Calculated properties

[DFT-LDA] Co2Pt5IrSi8 in Cm, No. 8 (remark: doubtful: it includes the strain energy of another functional's geometry): formation energy = -0.75 eV per atom
[PET-OMat-S (machine-learned potential)] AuCuIn2 in P-3m1: formation energy = -0.12 eV per atom
[r²SCAN] ordered Hf2TiSi0.5Ge0.5O8 in P-4m2, No. 115 (remark: doubtful: it includes the strain energy of another functional's geometry): formation energy = -3.29 eV per atom
[LAK] Ca2HgH6 in I4/mmm, No. 139 (remark: doubtful: it includes the strain energy of another functional's geometry): formation energy = -0.13 eV per atom
[GGA-PBEsol] Mn2Ta2O7 in Fd-3m, No. 227, moments aligned ferromagnetically: formation energy = -2.36 eV per atom
[DFT-LDA] ScInO3 in R-3, No. 148: formation energy = -2.86 eV per atom
[PBE+D3(BJ)] ordered Mo0.75W0.25S2 in Imm2, No. 44: formation energy = -0.99 eV per atom
[rev-vdW-DF2] Ga2NP in P-6m2: formation energy = 0.39 eV per atom
[GGA-PBE] ZrNbCN in P4/mmm, No. 123, ordered, space group P4/mmm, 33% unlike pairs: formation energy = -1.07 eV per atom
[GGA-PBE] LiZn2InSe4 in I-42m: formation energy = -0.79 eV per atom
[optB88-vdW] Fe2GaAs in P21 (remark: doubtful: it includes the strain energy of another functional's geometry): formation energy = 0.12 eV per atom
[r2SCAN+rVV10] NaV2O5 in Pmmn, started as Pmmn (remark: doubtful: it includes the strain energy of another functional's geometry): formation energy = -2.59 eV per atom